Calculated properties

According to r2SCAN+rVV10, C$_{18}$H$_{26}$Lu$_{2}$N$_{2}$O$_{20}$ [P$\bar{1}$] has a C$_{11}$ of 56.8 GPa, a C$_{12}$ of 14.4 GPa, a C$_{13}$ of 21.2 GPa, a C$_{22}$ of 21.1 GPa, a C$_{23}$ of 13.3 GPa and a C$_{33}$ of 38.0 GPa.
At the r2SCAN level, Nb5Pd4Si4 [I4/m] shows a ⟨ε$_{2}$^inter⟩ (800–2500 nm) of 44.